Simulation summary

[transition-state theory on rev-vdW-DF2//r²SCAN+rVV10] clean tungsten (110) surface, reaction Hf(NMe2)4 → C8H23HfN4* + H* (by C-H scission; Hf(NMe2)4 = tetrakis(dimethylamido)hafnium) at a full inhibitor layer of (dimethylamino)trimethylsilane (bound by SiMe3(NMe2) → SiC5H14N* + ½ H2; 2.0 per nm²), 1.48 nm² supercell, gas pressure 10 Pa (remark: not checked against measurements; an unconfirmed saddle; assumes that the H is carried off; the inhibitors move aside, over an unknown barrier; with estimated vibrations): log10 of the net turnover frequency in s⁻¹ at 150 °C, neglecting competing reactions = -10.4, log10 of the net turnover frequency in s⁻¹ at 250 °C, neglecting competing reactions = -9.7, log10 of the net turnover frequency in s⁻¹ at 350 °C, neglecting competing reactions = -9.2
[LDA] layered hexagonal (held flat) AlN with Lu on 16.7% of the cation sites, clamped to the wurtzite phase's (0001) plane at -3% biaxial strain, one quasi-random Al40Lu8N48 cell (remark: not checked against measurements): lattice constant a = 3.093 angstrom, cell length c = 4.725 angstrom
[r²SCAN-D4/SMD//B3LYP-D4 with no outer waters and a literature proton hydration energy] aqueous half-reaction [MoO2F4]²⁻ + e⁻ ⇌ [MoO2F4]³⁻ (remark: the same calculation in ωB97M-V/SMD missed its lab check; the method's mean absolute error on like measurements is 0.26 V): standard electrode potential vs SHE = -1.58 V
[RPBE-D3//r²SCAN+rVV10] adsorbed H2O2 on the Si0.5Ge0.5(100)-2×1 surface with singly Cl-terminated dimers (one Cl per dimer atom), coverage 0.82 per nm², reacted: split into 2 × OH (on Si), 1 O-O bond opened (remark: not checked against measurements; one random arrangement of the alloy; other products may be lower): reactive adsorption energy relative to the gas-phase molecule (negative = exothermic) = -3.54 eV
[ωB97M-V//ωB97X-D3(BJ)] gaseous GaCl(PH3), name: chloro(phosphine)gallium: Ga 4s contribution to the orbital from which the electron is removed in vertical ionisation = 41 %, Cl 3p contribution to the orbital from which the electron is removed in vertical ionisation = 27 %, P 3p contribution to the orbital from which the electron is removed in vertical ionisation = 13 %, Ga 4p contribution to the orbital from which the electron is removed in vertical ionisation = 11 %, rms radius of the orbital vacated by ionization without geometry relaxation = 2.2 angstrom
[optB88-vdW//rev-vdW-DF2] elementary step MoO(NH2)Cl* + H* → MoO(NH2)* + HCl* on β-Mo2N(001) with mixed Mo/N termination (remark: this method puts whole depositions too far uphill): reaction energy at infinite separation of the adsorbed species = 1.71 eV
[LDA] 8-formula-unit perovskite CaTiO3 cell containing 1 Al and 1 Nb in place of Ti atoms, lowest arrangement found, stress-free, space group P-1, pseudocubic axes a ≤ b ≤ c, single domain at 0 K and fixed strain (remark: the same calculation in r2SCAN+rVV10 missed its lab check; r2SCAN+rVV10 overestimates undoped CaTiO3's permittivity): c-axis large-signal dielectric constant κ for a ±1 MV/cm field swing = 103, c-axis induced polarization at E = 1 MV/cm = 9.01 μC/cm2, energy-storage density W at E = 1 MV/cm (E ∥ c) = 4.06 J/cm³
[PBEsol on r²SCAN geometries] HfN [Fm-3m], Au migration by the vacancy mechanism, on Hf's site, paired with a vacancy of Hf, rich limits set by the pure elements or spontaneous vacancies, ignoring other compounds (remark: the same calculation in r2SCAN missed its lab check; diffusion in real samples may be far faster): diffusion activation energy at the equilibrium vacancy concentration under Hf-rich conditions = 5.13 eV, diffusion activation energy at the equilibrium vacancy concentration under N-rich conditions = 3.23 eV